DFT results

HISS predicts that the (110) surface of tetragonal GeP (I4mm) (10.0 Å film) has a workfunction of 4.4 eV.
GGA-PBEsol gives S substituting for F in Rb2OsF2Br4 (C2/m) (1 in 8) a ΔE_sub of 2.8 eV.
WC gives Y3Sc3P2As3Sb (Cm) (remark: doubtful: it includes the strain energy of another functional's geometry) a ΔEf of -1.5 eV/atom.
GGA-PBEsol predicts that In substituting for Ga in Y2Rh3GaGe4 (P-4m2) (1 in 4) has a ΔE_sub of 0.4 eV.
SevenNet-0 (machine-learned potential) gives Zr substituting for Ti in TiAlN (I-4m2) (1 out of 10) a ΔE_sub of 0.2 eV.
DFT-LDA predicts that Ca4ZnAl (P4/mmm) has a calculated band gap of 0.0 eV.
r²SCAN gives SrCaCo4Ga3B (C2) a ΔEf of -0.2 eV/atom.
HSE gives a Cd4HgS4Se(010) slab (Cm) (4.2 Å thick film) an average nearest-neighbor distance of 2.472 angstrom, a distance between the top and bottom atomic planes of the slab of 2.880 angstrom and a minimum distance between any two atoms of 2.458 angstrom.
HISS predicts that Pb substituting for Sb in ZrSbSe (C2/m) (1 out of 10) has a near-Fermi-level density of states (DOS, window half-width ≈ 0.4 eV) of 0.148 states/eV per atom.
TASK predicts that a Mg2CdTe3(010) slab (Cc) (6.8 Å thick film) has a calculated band gap of 3.4 eV.
HSE gives Zn3Ga3Al (R-3) a near-Fermi-level density of states (DOS, window half-width ≈ 0.4 eV) of 0.241 states/eV per atom.
HSE gives Pb12S10TeSe (C2/m) a ΔEf of -0.5 eV/atom.